Compound, Space group, Case, Functional, Result, experiment
tetragonal Sn3Ge5, P-4m2, (110) in-plane biaxial strain of -1.5%, DFT-PBEsol, lowest zone-center optical phonon frequency (negative if imaginary) 44.07 cm^-1, -
trigonal Pb2CaS3, P-3m1, -, DFT-r2SCAN, "lowest zone-center optical phonon frequency (negative if imaginary) 43.13 cm^-1; mean κ_lat (T = 300 K) 1.555 W/m·K; κ_L perpendicular to c at 300 K 1.574 W/m·K; κ_L,c(300 K) 1.517 W/m·K; average κ_L at 300 K (isotopically pure) 1.558 W/m·K", -
OII-HfO2, -, -3% axial strain in the [010] direction, DFT-PBEsol, "lowest zone-center optical phonon frequency (negative if imaginary) 91.17 cm^-1; average high-frequency dielectric constant 5.800; n_avg (long-wavelength limit, mean over directions) 2.408", "unstrained HfO2 (phase not stated): electronic permittivity 4 (refractive index squared), refractive index 1.95 (infrared)"
kesterite Cu2ZnGeS4, I-4, +2% biaxial strain in the (100) plane, DFT-r2SCAN, lowest zone-center optical phonon frequency (negative if imaginary) 81.07 cm^-1, -
cubic perovskite BaMoO3, Pm-3m, (001) in-plane biaxial strain of +3.6%, PET-MAD-S 1.6 (machine-learned potential), lowest zone-center optical phonon frequency (negative if imaginary) 126.5 cm^-1, -
Fe6Al3VSi2, Cmmm, -, DFT-HSE06, lowest zone-center optical phonon frequency (negative if imaginary) 218.5 cm^-1, -
CsSrCO3F, P-6m2, +1.5% biaxial strain in the (11-20) plane, DFT-PBEsol, "lowest zone-center optical phonon frequency (negative if imaginary) 82.88 cm^-1; average high-frequency dielectric constant 2.579; n_avg (long-wavelength limit, mean over directions) 1.606", -
rhombohedral Sn3SSe5, R3, -, rVV10, lowest zone-center optical phonon frequency (negative if imaginary) 54.85 cm^-1, -
RbInC2O6, R-3, -, DFT-PBEsol, "lowest zone-center optical phonon frequency (negative if imaginary) 72.74 cm^-1; average high-frequency dielectric constant 2.776; n_avg (long-wavelength limit, mean over directions) 1.666; extraordinary minus ordinary refractive index -0.236", -
tetragonal ZrIr2Zn, P4/mmm, (110) in-plane biaxial strain of +1.5%, PET-OMat-S (machine-learned potential), lowest zone-center optical phonon frequency (negative if imaginary) 109.2 cm^-1, -
monoclinic Mg3Zn2O5, C2/m, (010) in-plane biaxial strain of -1.5%, DFT-HSE06, lowest zone-center optical phonon frequency (negative if imaginary) 145.2 cm^-1, -
trigonal HfSnS4, P3m1, +1.5% axial strain in the [1-100] direction, rVV10, lowest zone-center optical phonon frequency (negative if imaginary) 21.42 cm^-1, -
SrGeF6, Fm-3m, -, DFT-r2SCAN, "lowest zone-center optical phonon frequency (negative if imaginary) -29.27 cm^-1; average high-frequency dielectric constant 1.792; n_avg (long-wavelength limit, mean over directions) 1.339; extraordinary minus ordinary refractive index 0.000", -
tetragonal LiIn2AsS2, I-4m2, -, DFT-PBEsol, lowest zone-center optical phonon frequency (negative if imaginary) 51.12 cm^-1; mean κ_lat (T = 300 K) 11.45 W/m·K; κ_L perpendicular to c at 300 K 14.07 W/m·K; average κ_L at 300 K (isotopically pure) 11.49 W/m·K, -
tetragonal ScGaAlN3, I4mm, -, PET-MAD-S 1.6+D3(BJ) (machine-learned potential), lowest zone-center optical phonon frequency (negative if imaginary) 153.4 cm^-1, -
rhombohedral NaLi2MoF6, R-3, -3% axial strain in the [0001] direction, DFT-HSE06, lowest zone-center optical phonon frequency (negative if imaginary) 111.8 cm^-1, -